At the r²SCAN+rVV10 level, Ti$_{3}$B$_{4}$ (001)/Mo$_{3}$Ga (100) shows a work of separation of 4.03 J/m², a shortest interatomic distance across the interface of 2.35 Å and a V$_{CPD}$ of 0.00 eV.